| Formula | Space group | System | Functional | Remark | Result |
|---|---|---|---|---|---|
| the gas-phase protolysis SiH2Cl2 + PH3 → PH2SiHCl2 + H2 | - | - | transition-state theory with Eckart tunneling on ωB97M-V//ωB97X-D3(BJ) | this method missed its lab check on rates | log10 of the reaction probability per collision (100 °C, high-pressure limit) -36.2; log10 of the reaction probability per collision (200 °C, high-pressure limit) -29.7; log10 of the reaction probability per collision (300 °C, high-pressure limit) -25.3; log10 of the reaction probability per collision (400 °C, high-pressure limit) -22.1 |
| ligand-exchange pathway from Sn(C2H5)Cl3 + Zn(C2H5)2 to Sn(C2H5)2Cl2 + Zn(C2H5)Cl in the gas phase | - | - | ωB97M-V//ωB97X-D3(BJ) | - | Eckart tunneling factor at the highest transition state (100 °C) 1; Eckart tunneling factor at the highest transition state (200 °C) 1; Eckart tunneling factor at the highest transition state (300 °C) 1; Eckart tunneling factor at the highest transition state (400 °C) 1 |
| ion-pair production in the gas phase (e + FeCl2(CO)2 → CO⁺ + FeCl2(CO)⁻ + e) | - | - | CCSD(T)//ωB97X-D3(BJ) | not checked against measurements; spin-contaminated | thermochemical threshold energy at 0 K 12.19 eV |
| cubic Ni | Fm-3m | step running along the [011] direction on the (100) facet, unreconstructed monolayer-high step modeled by a (3 -1 1) vicinal slab with 3.7 Å terraces, at the Ni site having 7 neighbors within a radius of 2.94 Å | GGA-PBEsol | - | outward displacement from the bulk site (normal to the vicinal surface) -0.11 Å; mean change in its bond lengths from the bulk -2.1 %; centre of its occupied d states (relative to the Fermi level) -1.69 eV; atomic magnetic moment 0.75 μB |
| Cl-precovered Ir(111) (7.8 × 10¹⁴ Cl cm⁻²): O2* → 2 O* | - | 1.03 nm² surface supercell | optB88-vdW//rev-vdW-DF2 | the same calculation in rev-vdW-DF2 missed its lab check on clean surfaces' barriers; the layer rearranges into a higher form than its reference, and a lower one may exist; the search may have missed a lower arrangement of the layer | activation barrier from the adsorbed reactant 0.13 eV; reverse activation barrier from the separately adsorbed products 1.28 eV; energy of the transition state less that on the clean surface, both relative to the gas 0.64 eV |
| cubic Mo | Im-3m | random substitution of molybdenum by tin, 3.0 defects per 100 lattice sites, static lattice, directionally averaged | PBEsol + Kubo-Greenwood | - | residual resistivity 22.3 μΩ cm; residual resistivity per defect concentration 7.4 μΩ cm per % of sites |
| hexagonal BN | - | aluminum–beryllium defect pair (Al_B–Be_B), at the measured lattice, charge +1, spin 1, about C1 symmetry, nucleus: N with 2 B at 1.44 to 1.45 Å and 1 Be at 1.58 Å, 2.73 Å from the atom with the most spin | HSE | - | principal ¹⁴N hyperfine value (smallest in size) -3.91 MHz; principal ¹⁴N hyperfine value (middle in size) -4.01 MHz; principal ¹⁴N hyperfine value (largest in size) 28.6 MHz; core-polarization part of the isotropic ¹⁴N hyperfine coupling -10.8 MHz |
| cubic OsAl | Pm-3m | migration of the osmium vacancy, diffusion of the material's own atoms | optB86b-vdW on r2SCAN geometries | not checked against measurements; an upper bound; activation energies built on it missed their lab check | migration barrier (in all three dimensions) 2.78 eV |